DFT results

| formula | symmetry | system | theory | bulk modulus [GPa] |
|---|---|---|---|---|
| MgHg₂S₃ | Imm2, #44 | - | GGA-PBEsol | 59 |
| Cd₂Hg₂Se₃S | C2, #5 | - | Stillinger-Weber (force field) | 55 |
| V₃Ag | Cmmm, #65 | - | HSE | 167 |
| BaLiSn | P6₃/mmc, #194 | - | GGA-PBEsol | 23 |
| CdSnPSb | I2₁2₁2₁, #24 | - | GGA-PBEsol | 51 |
| Hf₂TiAl | Fm3̄m, #225 | - | PET-OMat-S (machine-learned potential) | 102 |
| V₇Ir | I4/mmm, #139 | - | GGA-PBEsol | 229 |
| Rb₂AuBi | Cmcm, #63 | - | PET-OMat-S (machine-learned potential) | 14 |
| YScAl₂N₄ | C2/m, #12 | - | GGA-PBEsol | 201 |
| Bi₄Se₄I₃Br | Cm, #8 | - | rVV10 | 21 |
| NbNiSn | F4̄3m, #216 | - | GGA-PBEsol | 159 |
| SnGe₄Se₆ | C2/m, #12 | - | GGA-PBEsol | 44 |
| MgLaAuGa | F4̄3m, #216 | - | PET-OMat-S (machine-learned potential) | 61 |
| EuTi₂Ir₂ | I4/mmm, #139 | - | PET-OMat-S (machine-learned potential) | 125 |
| InGa₄As₅ | R3m, #160 | - | GFN1-xTB (tight binding) | 58 |
| Rb₂VF₄ | I4/mmm, #139 | - | GGA-PBEsol | 47 |
| NaLuPoTe | R3m | 1 + 1 superlattice | PET-MAD-S 1.6 (machine-learned potential) | 31 |
| La₃GaC | Pm3̄m, #221 | - | optPBE-vdW | 56 |
| BaGa₂Te₄ | P4/nbm, #125 | - | GGA-PBEsol | 24 |
| PdCu4 | I4/m | - | GGA-PBEsol | 176 |
| AgCu₂Al | Ama2, #40 | - | GGA-PBEsol | 139 |
| Mg4ZnCdSe6 | C2/m | - | MACE-MPA-0 (machine-learned potential) | 62 |
| InGa₅P₃Sb₃ | P3m1, #156 | - | PET-OMat-S (machine-learned potential) | 51 |
| chalcopyrite CdSiSb₂ | - | - | r²SCAN | 51 |
| BaSrSe2O8 | R-3 | - | GGA-PBEsol | 44 |
| Al₃AsSb₂ | P3m1, #156 | - | PET-OMat-S (machine-learned potential) | 53 |
| ZrAl₂Si | I4/mmm, #139 | - | PET-OMAD-S (machine-learned potential) | 108 |
| pyrite PdSe₂ | - | - | GGA-PBEsol | 98 |
| FeIn₂Si | P6₃/mmc, #194 | - | GGA-PBEsol | 71 |
| AlB2N2P | P3m1 | - | HSE06+D3(BJ) | 101 |
| Cd₆S₅Se | C222, #21 | - | PET-OMat-S+D3(BJ) (machine-learned potential) | 57 |
| Ba₂MoCuN | P4/mmm, #123 | - | GGA-PBEsol | 54 |